Computed values

| compound | case | theory | remark | reactive adsorption energy relative to the gas-phase molecule (negative = exothermic) [eV] |
|---|---|---|---|---|
| CO adsorbed on α-cristobalite SiO2(101) with 4.9 NH2 per nm² | coverage 0.61 per nm², reacted: CH2NO (with NH2 from the surface, on Si) | r2SCAN+rVV10 | not checked against measurements; the surface is metastable, as it has a lower form; other products may be lower | -0.64 |
| InMe3 adsorbed on Si(111), with one OH on each top Si atom | coverage 0.87 per nm², reacted: split into InC2H7O (with OH from the surface, unbound) and CH3 (on Si), 1 In-C bond opened | HSE06-D3//r2SCAN+rVV10 | not checked against measurements; an idealized termination; other products may be lower | -1.13 |
| F₂-adsorbed hydroxylated m-HfO₂ (001) surface, 7.6 bridging OH groups/nm² | coverage 0.95 per nm², reacted: split into 2 × F (on Hf), 1 F-F bond opened | RPBE-D3//r2SCAN+rVV10 | not checked against measurements; other products may be lower | -3.34 |
| SiH2Cl2 adsorbed on GaN(10-10), with one OH on each top Ga and one H on each top N | coverage 1.01 per nm², reacted: split into SiOH3Cl (with OH from the surface, unbound) and Cl (on Ga), 1 Si-Cl bond opened | r2SCAN+rVV10 | not checked against measurements; other products may be lower | -1.50 |
| XeF₂ adsorbed at the bare (110) facet of GaAs | coverage 0.74 per nm², reacted: split into Xe (unbound), F (on Ga) and F (on As), 2 Xe-F bonds opened | ωB97M-V//r2SCAN+rVV10 | the same calculation in r2SCAN+rVV10 missed its lab check | -5.40 |
| CO adsorbed on bare Ge(111), with adatoms and rest atoms (2×2) | coverage 0.60 per nm², reacted: its C on 2 Ge, inserted into a surface bond, and in the surface 1 Ge-Ge bond opened | rev-vdW-DF2//r2SCAN+rVV10 | the same calculation in r2SCAN+rVV10 missed its lab check; other products may be lower | -0.30 |
| ClF₃ adsorbate on θ-TaN(0001) with 100% NH occupancy of the next N layer sites | coverage 1.12 per nm², reacted: split into F2Cl (unbound) and HF (with H from the surface, unbound), 1 Cl-F bond opened | r2SCAN+rVV10 | not checked against measurements; an idealized termination | -4.19 |
| B₂H₆ on clean β-Si₃N₄(0001) | coverage 0.67 per nm², reacted: split into B2H5 (on N and Si) and H (on Si), 2 B-H bonds opened | r2SCAN+rVV10 | not checked against measurements; the surface is metastable, as it has a lower form; other products may be lower | -4.10 |
| Zr(NMe2)4 adsorbed on hydroxylated β-Ga2O3(010), with 5.8 terminal OH and 5.8 bridging OH per nm² | coverage 0.73 per nm², reacted: ZrC8H26N4 (with H2 from the surface, on O) | rev-vdW-DF2//r2SCAN+rVV10 | not checked against measurements; other products may be lower | -2.96 |
| adsorbed HBr on a hydroxylated monoclinic ZrO₂(1̄11) slab with 2.3 terminal OH, 2.3 bridging OH and 2.3 H₂O per square nanometre | coverage 0.75 per nm², reacted: split into Br (on Zr) and H (on O), 1 Br-H bond opened | ωB97M-V//r2SCAN+rVV10 | not checked against measurements; other products may be lower | -1.73 |
| SiH₂I₂ on an otherwise clean Cu(100) surface | coverage 0.99 per nm², reacted: split into SiH2 (on Cu) and 2 × I (on Cu), 2 I-Si bonds opened | rev-vdW-DF2 | the same calculation in r2SCAN+rVV10 missed its lab check; other products may be lower | -2.97 |
| InMe3 adsorbed on bare rutile GeO2(110) | coverage 0.93 per nm², reacted: split into InC2H6 (on O) and CH3 (on Ge), 1 In-C bond opened | RPBE-D3//r2SCAN+rVV10 | not checked against measurements; depends on the slab's thickness | -2.70 |
| SiHCl3 adsorbed on amorphous Al2O3 with 7.2 F per nm² | coverage 0.90 per nm², reacted: split into SiHCl2 (on O) and Cl (on Al), 1 Si-Cl bond opened | HSE06-D3//r2SCAN+rVV10 | not checked against measurements; one small patch, and a learned potential made the glass; the surface is metastable, as it has a lower form; other products may be lower | -1.44 |
| EtSH adsorbed on bare anatase TiO2(001) | coverage 0.78 per nm², reacted: split into C2H5S (on Ti) and H (on O), 1 S-H bond opened | r2SCAN+rVV10 | not checked against measurements; the real surface's reconstruction is left out; the surface is metastable, as it has a lower form; other products may be lower | -1.83 |
| SiHCl₃ adsorbed at the bare (101̄0) facet of AlN | coverage 1.08 per nm², reacted: split into SiHCl2 (on Al and N) and Cl (on Al), 1 Si-Cl bond opened | RPBE-D3//r2SCAN+rVV10 | not checked against measurements; other products may be lower | -3.48 |
| AsH₃ adsorbate on the Ti-terminated face of bare TiN(111) | coverage 1.08 per nm², reacted: split into As (on Ti) and 3 × H (on Ti), 3 As-H bonds opened | r2SCAN+rVV10 | this method missed its lab check; the slab's magnetism is unchecked; the slab's magnetism is probably much exaggerated; other products may be lower | -7.10 |